First-principles data

crystal; space group; system; theory; result
Li3BN2; I41/amd; -; HSE06@PBE; "calculated widest gap near the Fermi level 4.501 eV; calculated gap between filled and empty levels 4.501 eV"
CoNiSi4; R-3m; neutral Si-on-Ni antisite, 24-atom cell; r2SCAN; density of states within about 0.4 eV of the Fermi level 0.235 states/eV per atom